[G0W0 from HSE06 (with r²SCAN's spin-orbit coupling added)] Cd2ZnTeO6 in P21/c, start: HSE06: least direct gap by G0W0 from HSE06 with spin-orbit coupling = 3.57 eV, excess of the least direct gap over the band gap by G0W0 from HSE06 with spin-orbit coupling = 0.00 eV